Calculated properties

We ran GGA-PBEsol on Ga2AgZr (P4/mmm) and found that its volume is 17.1 Å³ per atom.

We ran GGA-PBEsol on ordered Cd0.6Mg0.4S0.2Te0.8 (R3m) and found that its mean electron effective mass is 0.10 electron masses.

We ran GGA-PBEsol on MoMgSrRaO6 (F-43m) and found that its lowest optical phonon at the zone centre (negative if imaginary) is -37.24 cm⁻¹, its mean electronic relative permittivity is 4.931, its long-wavelength refractive index (mean over directions) is 2.220 and its birefringence (extraordinary less ordinary index) is 0.000.

We ran GGA-PBEsol on PdSrH4 (Immm) (under +4.5% shear between [001] and [100]) and found that its lowest optical phonon at the zone centre (negative if imaginary) is 108.5 cm⁻¹, its mean electronic relative permittivity is 5.869 and its long-wavelength refractive index (mean over directions) is 2.423.

We ran PBEsol+SOC on Hf2TiMnAl3 (P6mm) (remark: doubtful) and found that its net magnetic moment is 0.25 μB per atom.

We ran r²SCAN+D3(BJ) on CF4 phase II and found that its lowest optical phonon at the zone centre (negative if imaginary) is 34.78 cm⁻¹.

We ran HSE on Cd2MgTeSe2 (C2/m) and found that its density of states within about 0.4 eV of the Fermi level is 0.055 states/eV per atom.

We ran rev-vdW-DF2 on Ga2PtHf (Cmcm) and found that its computed band gap is 0.00 eV.

When HfSe3 (P2_1/m) (under +0.75% shear between [100] and [010]) is calculated with v2-sregTM, the computed smallest direct gap is 0.790 eV.

We ran HSE on RbSbTe2 (R-3m) and found that its computed smallest direct gap is 1.628 eV.

We ran GGA-PBEsol on Li2ZrY (Fm-3m) (lattice fixed to that of YZrZn2) and found that its density of states within about 0.2 eV of the Fermi level is 1.327 states/eV per atom, its Drude plasma energy (mean over directions) is 3.832 eV and its resistivity times mean free path, ρλ (mean over directions) is 10.70 10⁻¹⁶ Ω m².

When ordered In0.2Ga0.6Al0.2As0.4Sb0.6 (Cm) (under an applied pressure of 6 GPa) is calculated with PET-MAD-S 1.6 (machine-learned potential) (remark: without LO-TO splitting), the highest zone-center phonon frequency is 366 cm⁻¹.